## AuCuF₅ (C2/c)
PBE results
density: 5.48 g/cm³
cohesive energy: 3.02 eV/atom

## AsCl₅Mn₄ (P1̄)
r2SCAN+U+rVV10 results
volume: 23 Å³/atom

## O₃ScTl₃ (P2₁/m)
r2SCAN+rVV10 results
volume: 18 Å³/atom

## K₃O₁₂U₄ (P4mm)
r2SCAN results
volume: 16 Å³/atom